Sr₂K₃TlO₄ [Cm, monoclinic] by rVV10 → shear sound speed (polycrystalline) 1.770 km s⁻¹, Debye temperature Θ_D from the average sound velocity 210.8 K
GdZn₂Al₂ [I4/mmm, tetragonal] by r²SCAN → shear sound speed (polycrystalline) 2.998 km s⁻¹, Debye temperature Θ_D from the average sound velocity 375.1 K
Ba₄CuAuO₄Cl₂ [C2/m, monoclinic] by GGA-PBEsol → shear sound speed (polycrystalline) 1.676 km s⁻¹, Debye temperature Θ_D from the average sound velocity 192.9 K
Mg₂SnGeN₄ [Pmn2₁, orthorhombic] by HSE → shear sound speed (polycrystalline) 4.057 km s⁻¹, Debye temperature Θ_D from the average sound velocity 577.0 K
Cd5STe2Se2 [P1] by Stillinger-Weber (force field) → shear sound speed (polycrystalline) 2.174 km s⁻¹, Debye temperature Θ_D from the average sound velocity 233.3 K
Mn₃PtC [P4̄m2, tetragonal] by r²SCAN → shear sound speed (polycrystalline) 3.031 km s⁻¹, Debye temperature Θ_D from the average sound velocity 431.1 K
SnSi₅C₆ [P3m1, trigonal] by GGA-PBEsol → shear sound speed (polycrystalline) 6.187 km s⁻¹, Debye temperature Θ_D from the average sound velocity 907.5 K
K₂AuCoO₄ [Pm, monoclinic] by r²SCAN → shear sound speed (polycrystalline) 1.999 km s⁻¹, Debye temperature Θ_D from the average sound velocity 252.2 K
Ba3PtAu2As3 [R32] by PET-MAD-S 1.6 (machine-learned potential) → shear sound speed (polycrystalline) 1.916 km s⁻¹, Debye temperature Θ_D from the average sound velocity 211.5 K
PdTe3Se2 [P2/m] by GGA-PBEsol → shear sound speed (polycrystalline) 1.707 km s⁻¹, Debye temperature Θ_D from the average sound velocity 192.3 K
ZnCdHg₃STe₄ [Cm, monoclinic] by GGA-PBEsol → shear sound speed (polycrystalline) 1.497 km s⁻¹, Debye temperature Θ_D from the average sound velocity 159.3 K
CuAu-ordered AlGaN₂ by r²SCAN → shear sound speed (polycrystalline) 4.971 km s⁻¹, Debye temperature Θ_D from the average sound velocity 741.4 K
BaSr₂Ca₂O₅ [C2/m, monoclinic] by rigid-ion Morse (force field) → shear sound speed (polycrystalline) 3.043 km s⁻¹, Debye temperature Θ_D from the average sound velocity 398.1 K
Zn₃Se₂Te [C222, orthorhombic] by GGA-PBEsol → shear sound speed (polycrystalline) 2.206 km s⁻¹, Debye temperature Θ_D from the average sound velocity 253.9 K
Ga₂B₃As₃Sb₂ [Imm2, orthorhombic] by GGA-PBEsol → shear sound speed (polycrystalline) 3.202 km s⁻¹, Debye temperature Θ_D from the average sound velocity 398.3 K
Cu₂CdSiS₄ [Pc, monoclinic] by GGA-PBEsol → shear sound speed (polycrystalline) 2.624 km s⁻¹, Debye temperature Θ_D from the average sound velocity 330.4 K